{"compound": "Li2PdIn", "space_group": "F-43m, no. 216", "method": "PW91", "lowest optical phonon at the zone centre (negative if imaginary) [cm⁻¹]": 129.1}
{"compound": "TiAl", "space_group": "P-6m2, no. 187", "system": "+1.6% biaxial strain in the (11-20) plane", "method": "DFT (PBE)", "lowest optical phonon at the zone centre (negative if imaginary) [cm⁻¹]": 160.9}
{"compound": "Al4PAs2Sb", "space_group": "P3m1, no. 156", "method": "r2SCAN meta-GGA", "lowest optical phonon at the zone centre (negative if imaginary) [cm⁻¹]": 50.99}
{"compound": "BaGeO3", "space_group": "R32, no. 155", "method": "DFT (PBE)", "lowest optical phonon at the zone centre (negative if imaginary) [cm⁻¹]": -196.2}
{"compound": "Ga2S2Te", "space_group": "I41md, no. 109", "system": "+2.4% biaxial strain in the (001) plane", "method": "DFT (PBEsol)", "lowest optical phonon at the zone centre (negative if imaginary) [cm⁻¹]": 42.88, "mean electronic relative permittivity": 6.644, "long-wavelength refractive index (mean over directions)": 2.578, "birefringence (extraordinary less ordinary index)": -0.118}
{"compound": "ordered Si0.5Ge0.5", "space_group": "Pmma, no. 51", "method": "DFT (PBEsol)", "lowest optical phonon at the zone centre (negative if imaginary) [cm⁻¹]": 92.44}
{"compound": "CoCuSi2", "space_group": "Pmn21", "method": "PET-OMat-S (machine-learned potential)", "remark": "doubtful: it relaxed to a cell whose proportions differ from the given one's by over 8%", "lowest optical phonon at the zone centre (negative if imaginary) [cm⁻¹]": 132.1}
{"compound": "Ga4PAs2Sb", "space_group": "Cm, no. 8", "method": "DFT (PBE)", "lowest optical phonon at the zone centre (negative if imaginary) [cm⁻¹]": 50.95}
{"compound": "half-Heusler NbCoSb", "system": "+2.4% biaxial strain in the (001) plane, other dimensions held", "method": "r2SCAN meta-GGA", "lowest optical phonon at the zone centre (negative if imaginary) [cm⁻¹]": 167.3}
{"compound": "tetragonal HfO2", "system": "+2% biaxial strain in the (001) plane", "method": "vdW-DF-cx", "lowest optical phonon at the zone centre (negative if imaginary) [cm⁻¹]": -55.75}
{"compound": "Mg2SbS2", "space_group": "P63/mmc, no. 194", "method": "PBE+D3(BJ)", "lowest optical phonon at the zone centre (negative if imaginary) [cm⁻¹]": -36.83}
{"compound": "GeSe", "system": "sheet, +0.75% biaxial strain in its plane", "method": "PET-OMat-S (machine-learned potential)", "lowest optical phonon at the zone centre (negative if imaginary) [cm⁻¹]": 68.55}